{"compound": "Hf2ZrV2Se10", "space_group": "C2/m", "system": "P substituting for Se (next to 2 Hf and 1 V), 5% P", "method": "r²SCAN+D3(BJ)", "remark": "doubtful: the cells may differ in a second way, such as a distortion that only some of them made, so their differences needn't come from the stated change", "mean density of states in a window of roughly ±0.4 eV centred on E_F [states/eV per atom]": 0.345, "spin polarisation of the electronic states near the Fermi level [%]": 51.71, "net μ_spin per cell [Bohr magnetons]": 3.857}
{"compound": "bcc V", "system": "substitutional palladium, 1 out of 32", "method": "hybrid DFT (HSE06)", "mean density of states in a window of roughly ±0.4 eV centred on E_F [states/eV per atom]": 1.093}
{"compound": "RbSr2BiO5(100) surface", "space_group": "#71", "system": "4.2 Å thick film", "method": "HISS+SOC", "VBM depth below vacuum [eV]": 5.7}
{"compound": "YHf4Ru5", "space_group": "#123", "method": "DFT (r2SCAN)", "mean density of states in a window of roughly ±0.2 eV centred on E_F [states/eV per atom]": 0.214}
{"compound": "Ta2SnO6(010) surface", "space_group": "#12", "system": "7.7 Å thick film", "method": "DFT (LDA)", "theoretical band gap E_g [eV]": 2.6}
{"compound": "SiSe2", "space_group": "P21/c", "system": "Te substituting for Se (site 3 of 4), 1 in 32", "method": "MACE-MPA-0+D3(BJ) (machine-learned potential)", "substitutional energy [eV]": 0.7}
{"compound": "TaCoSi", "space_group": "#62", "system": "neutral antisite cobalt on the silicon sublattice, cell size N_atoms = 24", "method": "hybrid DFT (HSE06)", "mean density of states in a window of roughly ±0.4 eV centred on E_F [states/eV per atom]": 0.315}
{"compound": "Fe3O4", "space_group": "#141", "system": "substitutional rhenium on the iron site (6-fold site), 1 out of 12", "method": "DFT (PBEsol)", "remark": "doubtful", "mean density of states in a window of roughly ±0.4 eV centred on E_F [states/eV per atom]": 0.773, "spin polarisation of the electronic states near the Fermi level [%]": -55.53, "net μ_spin per cell [Bohr magnetons]": 46.91, "maximum spin magnetic moment on a single atom [Bohr magnetons]": 3.757}
{"compound": "Al5NAs3Sb", "space_group": "#1", "system": "substitutional bismuth on the antimony site, 1 out of 4", "method": "DFT (PBEsol)", "substitutional energy [eV]": 0.6}
{"compound": "Rh4CuAl3", "space_group": "#47", "system": "substitutional nickel on the copper site, 1 out of 4", "method": "DFT (PBEsol)", "mean density of states in a window of roughly ±0.4 eV centred on E_F [states/eV per atom]": 0.469}
{"compound": "Sc8Ta", "space_group": "I4/mmm", "system": "neutral Sc vacancy (next to 11 Sc and 1 Ta), 27-atom cell", "method": "DFT (PBEsol)", "mean density of states in a window of roughly ±0.4 eV centred on E_F [states/eV per atom]": 1.495}
{"compound": "MnAl3(100) surface", "space_group": "#136", "system": "12.4 Å thick film", "method": "hybrid DFT (HSE06)", "remark": "doubtful", "work function φ [eV]": 3.8}
{"compound": "Cd7HgS7Se", "space_group": "#160", "system": "neutral cadmium-site vacancy (site 7 of 7), cell size N_atoms = 48", "method": "TM", "remark": "doubtful: the moment doesn't fit the electron count, so bands are partly filled on this k-mesh", "theoretical largest spacing between adjacent energy levels near the Fermi level [eV]": 0.453, "theoretical HOMO-LUMO energy gap ΔE_HL [eV]": 0.000}
{"compound": "Rh2WO6(001) surface", "space_group": "#136", "system": "4.5 Å thick film", "method": "DFT (r2SCAN)", "mean density of states in a window of roughly ±0.2 eV centred on E_F [states/eV per atom]": 0.420}
{"compound": "ZrFe3Ge2", "space_group": "#194", "system": "neutral iron interstitial, 36-atom simulation cell, with respect to the elemental phases", "method": "DFT (r2SCAN)", "formation energy E_f [eV]": 0.8}
{"compound": "Sn3As2Se6", "space_group": "#147", "system": "neutral antisite arsenic on the tin sublattice (8-fold site), 33-atom simulation cell, with respect to the elemental phases", "method": "DFT (PBEsol)", "formation energy E_f [eV]": 1.5}
{"compound": "Pt4Cu5", "space_group": "#139", "method": "MEAM (force field)", "remark": "without LO-TO splitting", "highest-frequency Γ mode without LO–TO splitting [cm^-1]": 188}
{"compound": "Na7PbLi8S8", "space_group": "#8", "system": "far configuration", "method": "vdW-DF2", "remark": "doubtful: it includes the strain energy of another functional's geometry", "E(pair) − E(isolated defects) [eV]": -0.224}
{"compound": "SnHg3S4", "space_group": "#121", "method": "DFT (r2SCAN)", "directionally averaged hole effective mass (harmonic mean) [m_0]": 0.922}
{"compound": "YTi3Pd12", "space_group": "#123", "system": "neutral boron interstitial defect, 32-atom simulation cell, with respect to the elemental phases", "method": "DFT (LDA)", "remark": "doubtful: it includes the strain energy of another functional's geometry", "formation energy E_f [eV]": 0.2}
{"compound": "RuIr3Co(100) surface", "space_group": "#12", "system": "9.7 Å thick film", "method": "DFT (LDA)", "theoretical band gap E_g [eV]": 0.0}
{"compound": "Mg3Y3PtSi2", "space_group": "#157", "method": "hybrid DFT (HSE06)", "mean density of states in a window of roughly ±0.4 eV centred on E_F [states/eV per atom]": 0.255}
{"compound": "Ta2NbW5", "space_group": "#139", "method": "PET-MAD-S 1.6 (machine-learned potential)", "G_VRH [GPa]": 83.75, "Hill Young's modulus E_H [GPa]": 219.2, "elastic tensor component C11 [GPa]": 303.8, "elastic tensor component C12 [GPa]": 129.4, "elastic tensor component C13 [GPa]": 140.8, "elastic tensor component C33 [GPa]": 291.0}
{"compound": "Ti3Mo2Co", "space_group": "#123", "method": "EAM (force field)", "lowest optical phonon frequency at Γ (imaginary shown as negative) [cm^-1]": 118.1}